{"compound": "orthorhombic lutetium nickelate", "method": "r²SCAN", "computed band gap Eg [eV]": 0.00}
{"compound": "tetragonal CaZnTi2O6", "space_group": "P42mc, #105", "method": "r2SCANh", "computed band gap Eg [eV]": 3.33}